AuPd5 in C2/m was studied in r2SCAN, where its total magnetic moment per atom equals 0.28 μB per atom.
CaLaGaGe in Amm2 was studied in r2SCAN, where its 450 nm reflectance equals 51 %, its 550 nm reflectance equals 45 %, its 633 nm reflectance equals 43 % and its 650 nm reflectance equals 44 %.
ScFe2Ba3O9 in P-3m1 was studied in r2SCAN+U, where its average volume of barium atoms by Bader partitioning equals 20.4 Å3, its average volume of iron atoms by Bader partitioning equals 6.9 Å3, its average volume of scandium atoms by Bader partitioning equals 8.2 Å3 and its average volume of oxygen atoms by Bader partitioning equals 12.2 Å3.
Ir3ZrB2 in P6/mmm was studied in r2SCAN, where its ρλ along the worst axis equals 24.4 ×10⁻¹⁶ Ω m².
Pt2Ni6W in P-1 was studied in r2SCAN, where its Fermi-level DOS including spin-orbit effects equals 1.04 per eV per atom and its SOC-corrected cohesive energy equals 5.10 eV per atom.
Within r2SCAN, GaY4AsSe2 in P2/m is found to have an unscreened Drude ħω_p of 2.38 eV, a smallest principal value of unscreened ħω_p of 2.20 eV, a lowest plasmon energy of 15.85 eV, a solar absorptance αs (opaque) of 60 %, a luminous transmittance of a 10 nm thick film of 48 % and a spectral extent of optical hyperbolicity of 0.00 eV.
Within r2SCAN, InAg2Sr2 in C2/m is found to have a ρλ along the worst axis of 39.5 ×10⁻¹⁶ Ω m².
Ba3Ag2In3 in C2/m was studied in r2SCAN, where its E_f equals -0.42 eV per atom.